Simulation summary

compound	case	theory	nearest-neighbour distance dNN of Er (neighbour: Se), charge 0 [Å]	erbium displacement from the lattice site in the 0 charge state [Å]	nearest-neighbour distance dNN of Er (neighbour: Se), charge -2 [Å]	erbium displacement from the lattice site in the -2 charge state [Å]	nearest-neighbour distance dNN of Er (neighbour: Se), charge -3 [Å]	erbium displacement from the lattice site in the -3 charge state [Å]
2H-WSe₂	substitutional erbium impurity at the tungsten site	hybrid DFT (HSE06)	2.68	0.02	2.68	0.01	2.67	0.01